DFT results

crystal & symmetry & case & method & result \\
\hline
Al3BAs3Sb & Amm2 & - & HSE06 & maximum first-shell bond length around antimony 2.651 Å \\
Tl2AgSb & Amm2 & - & r²SCAN & maximum first-shell bond length around antimony 3.303 Å \\
monoclinic BaSbO3 & C2/m & under uniaxial strain of +1.5% in the [001] direction & HSE06 & maximum first-shell bond length around antimony 2.258 Å; mean transverse strain ε_trans -0.468 % \\
orthorhombic SbSe & Imm2 & (010)-plane biaxial strain: -1.5% & r2SCAN+D3(BJ) & maximum first-shell bond length around antimony 3.064 Å; lattice strain perpendicular to the (010) planes 0.248 % \\
Au6InSb & Pmm2 & -3% uniaxial strain along [100] & r²SCAN & maximum first-shell bond length around antimony 3.080 Å \\
orthorhombic Lu2Sc6SbAs7 & Imm2 & - & r²SCAN & maximum first-shell bond length around antimony 2.908 Å \\
Pb3Sb2O8 & C2/m & +1.5% biaxial strain in the (001) plane & r2SCAN+rVV10 & maximum first-shell bond length around antimony 1.945 Å; lattice strain perpendicular to the (001) planes -1.752 % \\
stibnite (antimony sulfide) & - & under uniaxial strain of -1.5% in the [001] direction & r2SCAN+D3(BJ) & maximum first-shell bond length around antimony 2.843 Å; mean transverse strain ε_trans 0.384 % \\